First-principles data

We ran r2SCAN meta-GGA on CuPt-ordered InP0.5As0.5 (11-20) (6.3 Å thick film) and found that its EA is 4.45 eV.

We ran DFT (PBEsol) on ordered HgS0.5Te0.5 (11-20) in R3m, #160 (4.4 Å thick film) and found that its EA is 3.97 eV.

When the (100) surface of BaSrF4 in P4/nmm (8.4 Å film) is calculated with HSE06@PBE, the EA is 0.78 eV.

We ran PBEsol+D3(BJ) on rutile germania (100) in P4_2/mnm, #136 (6.6 Å thick film) and found that its EA is 5.94 eV.